Computed values

Crystal & Theory & Remark & Mo-C bond length in the transition state (breaking bond) [angstrom] & abs(ν_imag) at the TS, rigid slab [1/cm] & net atomic Bader charges summed over the adsorbate in the transition state [e] & ΔZPE‡ (forward) [eV] \\
\hline
loss of the CH3C(O)CHC(CH2)O ligand from Mo(CH3C(O)CHC(CH2)O)* to the Mo(111) surface, leaving Mo* & rev-vdW-DF2 & the barrier may be far too high, as the path may not begin at the reactant's lowest pose & 2.78 & 52 & -1.79 & -0.01 \\